DFT results

rev-vdW-DF2 run on monoclinic SnGeS2 (P2_1/m, #11), isolated sheet, 1-layer slab finished: average nearest-neighbor distance = 2.500 angstrom, vertical distance between the top and bottom atoms = 8.272 angstrom, lattice constant a = 3.867 angstrom, b lattice parameter = 4.298 angstrom